Crystal  Symmetry  Case  observed  Theory  Result
KNbO3  P4mm  -2% uniaxial strain along [001]  unstrained KNbO3 (Amm2): electronic permittivity = 4.69, refractive index = 2.33 (at 633 nm), size of the birefringence = 0.1478 (single crystal)  DFT (r2SCAN)  lowest optical phonon at the zone centre (negative if imaginary) -167.7 cm⁻¹; mean electronic relative permittivity 5.294; long-wavelength refractive index (mean over directions) 2.301; birefringence (extraordinary less ordinary index) -0.161
V2SiO5  I41/amd  -4.5% uniaxial strain along [001], other dimensions held  -  DFT (r2SCAN)  lowest optical phonon at the zone centre (negative if imaginary) -71.22 cm⁻¹